{"formula": "ilmenite-type VCuO3", "sg": "R-3", "case": "H in an interstitial position (H_{i})", "xc": "r2SCAN with HSE06 band edges", "unpaired-spin count for q = +1": 0.00, "unpaired-spin count for q = 0": 1, "unpaired-spin count for q = -1": 0.00}
{"formula": "Al2CaO4", "sg": "P2_1/m", "case": "substitutional Cl on the O site (Cl_{O}), site 2e at 0.04 0.25 0.7", "xc": "r2SCAN with HSE06 band edges", "remark": "further charges may be stable", "unpaired-spin count for q = +1": 0.00, "unpaired-spin count for q = 0": 1}
{"formula": "Au3SbS3", "sg": "R3c", "case": "vacant Sb site (Va_{Sb})", "xc": "r2SCAN with HSE06 band edges", "unpaired-spin count for q = +1": 0.00, "unpaired-spin count for q = 0": 1, "unpaired-spin count for q = -1": 0.00, "unpaired-spin count for q = -2": 1, "unpaired-spin count for q = -3": 0.00}
{"formula": "type-II clathrate Ge", "sg": "Fd-3m", "case": "N substitutional (N_{Ge}), site 8a at 0.12 0.12 0.12", "xc": "r2SCAN with HSE06 band edges", "unpaired-spin count for q = +1": 0.00, "unpaired-spin count for q = 0": 1}
{"formula": "PdCdF6", "sg": "R-3", "case": "Cd interstitial (Cd_{i})", "xc": "r2SCAN with HSE06 band edges", "remark": "further charges may be stable", "unpaired-spin count for q = +2": 0.00, "unpaired-spin count for q = +1": 1, "unpaired-spin count for q = 0": 2}
{"formula": "CdSiP2", "sg": "I-42d", "case": "As on Si's site", "xc": "r2SCAN with HSE06 band edges", "unpaired-spin count for q = +1": 0.00, "unpaired-spin count for q = 0": 1, "unpaired-spin count for q = -1": 0.00}
{"formula": "Si2(CN2)N2", "sg": "Aea2", "case": "interstitial Si", "xc": "r2SCAN with HSE06 band edges", "remark": "further charges may be stable", "unpaired-spin count for q = +4": 0.00, "unpaired-spin count for q = +2": 0.00, "unpaired-spin count for q = 0": 0.00, "unpaired-spin count for q = -1": 1, "unpaired-spin count for q = -2": 0.00}
{"formula": "β-V2O5", "case": "substitutional Ti on the vanadium site (Ti_{V}), site 2e at 0.2 0.25 0.4", "xc": "r2SCAN+rVV10 with HSE06 band edges", "unpaired-spin count for q = +2": 1, "unpaired-spin count for q = +1": 0.00, "unpaired-spin count for q = -1": 0.00}
{"formula": "Nb2S9", "sg": "P-1", "case": "H in an interstitial position (H_{i})", "xc": "r2SCAN+rVV10 with HSE06 band edges", "unpaired-spin count for q = +1": 0.00, "unpaired-spin count for q = 0": 1, "unpaired-spin count for q = -1": 0.00}
{"formula": "Tb3WO9B", "sg": "P6_3", "case": "vacant W site (Va_{W})", "xc": "r2SCAN with HSE06 band edges", "remark": "further charges may be stable", "unpaired-spin count for q = -6": 0.00}
{"formula": "YAB (YAl3(BO3)4)", "sg": "R32", "case": "Zr on Y's site", "xc": "r2SCAN with HSE06 band edges", "unpaired-spin count for q = +1": 0.00, "unpaired-spin count for q = 0": 1, "unpaired-spin count for q = -1": 0.00, "unpaired-spin count for q = -2": 1, "unpaired-spin count for q = -3": 0.00}
{"formula": "aktashite (Hg3Cu6As4S12)", "case": "substitutional Co on the As site (Co_{As}), site 9b at 0.17 0.12 0.99", "xc": "r2SCAN with HSE06 band edges", "unpaired-spin count for q = 0": 4, "unpaired-spin count for q = -1": 3}
{"formula": "Ca4AsPO", "sg": "I4mm", "case": "O vacancy", "xc": "r2SCAN with HSE06 band edges", "remark": "further charges may be stable", "unpaired-spin count for q = +2": 0.00, "unpaired-spin count for q = +1": 1, "unpaired-spin count for q = 0": 0.00}
{"formula": "WO3", "sg": "Pbcn", "case": "substitutional Ta on the W site (Ta_{W})", "xc": "r2SCAN with HSE06 band edges", "unpaired-spin count for q = +2": 1, "unpaired-spin count for q = +1": 0.00, "unpaired-spin count for q = -1": 0.00}
{"formula": "MgBaAsF", "sg": "P4/nmm", "case": "F-on-As antisite defect (F_{As})", "xc": "r2SCAN with HSE06 band edges", "remark": "further charges may be stable", "unpaired-spin count for q = +2": 0.00, "unpaired-spin count for q = +1": 1, "unpaired-spin count for q = 0": 0.00}
{"formula": "MoWS4", "sg": "Cmm2", "case": "vacant W site (Va_{W})", "xc": "r2SCAN+rVV10 with HSE06 band edges", "unpaired-spin count for q = 0": 0.00, "unpaired-spin count for q = -1": 1}
{"formula": "WY6O12", "sg": "R-3", "case": "vacant O site (Va_{O}), site 18f at 0.03 0.22 0.4", "xc": "r2SCAN with HSE06 band edges", "remark": "further charges may be stable", "unpaired-spin count for q = +2": 0.00, "unpaired-spin count for q = +1": 1}
{"formula": "AlGaN2", "sg": "Pmc2_1", "case": "substitutional Mg on the Al site (Mg_{Al})", "xc": "r2SCAN with HSE06 band edges", "remark": "further charges may be stable", "unpaired-spin count for q = 0": 1, "unpaired-spin count for q = -1": 0.00}
{"formula": "SrCaC2O6", "sg": "Pmc2_1", "case": "vacant Ca site (Va_{Ca})", "xc": "r2SCAN with HSE06 band edges", "remark": "further charges may be stable", "unpaired-spin count for q = -1": 1, "unpaired-spin count for q = -2": 0.00}
{"formula": "Zr2ON2", "sg": "P1", "case": "substitutional C on the O site (C_{O}), site 1a at 0.29 0.3 0.82", "xc": "r2SCAN with HSE06 band edges", "remark": "further charges may be stable", "unpaired-spin count for q = +4": 0.00, "unpaired-spin count for q = +3": 1, "unpaired-spin count for q = +2": 0.00, "unpaired-spin count for q = -2": 0.00}
{"formula": "CdMgSe2", "sg": "P3m1", "case": "Se-on-Cd antisite defect (Se_{Cd})", "xc": "r2SCAN+rVV10 with HSE06 band edges", "remark": "further charges may be stable", "unpaired-spin count for q = +2": 0.00, "unpaired-spin count for q = +1": 1, "unpaired-spin count for q = 0": 0.00, "unpaired-spin count for q = -2": 0.00}
{"formula": "orthorhombic-I ZrO2", "sg": "Pbca", "case": "Cr on Zr's site", "xc": "r2SCAN with HSE06 band edges", "unpaired-spin count for q = +2": 0.00, "unpaired-spin count for q = +1": 1, "unpaired-spin count for q = 0": 2, "unpaired-spin count for q = -1": 3, "unpaired-spin count for q = -2": 4}
{"formula": "AlCu2BS4", "sg": "I-4", "case": "substitutional Mg on the Al site (Mg_{Al})", "xc": "r2SCAN with HSE06 band edges", "unpaired-spin count for q = 0": 1, "unpaired-spin count for q = -1": 0.00}
{"formula": "B-Ta2O5", "case": "substitutional H on the O site (H_{O}), site 8f at 0.11 0.45 0.97", "xc": "r2SCAN with HSE06 band edges", "remark": "further charges may be stable", "unpaired-spin count for q = +1": 0.00, "unpaired-spin count for q = 0": 1}
{"formula": "Bi6ZnO15P2", "sg": "C2", "case": "substitutional Cl on the O site (Cl_{O}), site 4c at 0.07 0.91 0.71", "xc": "r2SCAN with HSE06 band edges", "remark": "further charges may be stable", "unpaired-spin count for q = +1": 0.00, "unpaired-spin count for q = 0": 1}
{"formula": "CuY3O6", "sg": "P-1", "case": "substitutional F on the O site (F_{O}), site 2i at 0.48 0.74 0.98", "xc": "r2SCAN with HSE06 band edges", "remark": "further charges may be stable", "unpaired-spin count for q = +1": 0.00, "unpaired-spin count for q = 0": 1}
{"formula": "AlSiP3", "sg": "Pnma", "case": "P vacancy, site 8d at 0.11 0.06 0.61", "xc": "r2SCAN with HSE06 band edges", "unpaired-spin count for q = +1": 0.00, "unpaired-spin count for q = 0": 1}
{"formula": "tetragonal YOF", "case": "vacant O site (Va_{O})", "xc": "r2SCAN with HSE06 band edges", "remark": "further charges may be stable", "unpaired-spin count for q = +2": 0.00, "unpaired-spin count for q = +1": 1, "unpaired-spin count for q = 0": 0.00, "unpaired-spin count for q = -1": 1, "unpaired-spin count for q = -2": 0.00}
{"formula": "CaSiN2", "sg": "Pbca", "case": "Si on N's site, site 8c at 0.15 0.72 0.04", "xc": "r2SCAN with HSE06 band edges", "remark": "further charges may be stable", "unpaired-spin count for q = +3": 0.00, "unpaired-spin count for q = +1": 0.00, "unpaired-spin count for q = 0": 1, "unpaired-spin count for q = -1": 0.00}
{"formula": "VNbCu6Te8", "sg": "P-42m", "case": "vacant vanadium site (Va_{V})", "xc": "r2SCAN+rVV10 with HSE06 band edges", "remark": "further charges may be stable", "unpaired-spin count for q = 0": 1, "unpaired-spin count for q = -1": 2, "unpaired-spin count for q = -2": 3}
{"formula": "MgAl2O4 spinel", "sg": "Fd-3m", "case": "Si on Al's site", "xc": "r2SCAN with HSE06 band edges", "remark": "further charges may be stable", "unpaired-spin count for q = +1": 0.00, "unpaired-spin count for q = 0": 1}
{"formula": "CoAgO2", "sg": "P6_3/mmc", "case": "H in an interstitial position (H_{i})", "xc": "r2SCAN with HSE06 band edges", "remark": "further charges may be stable", "unpaired-spin count for q = +1": 0.00, "unpaired-spin count for q = 0": 1}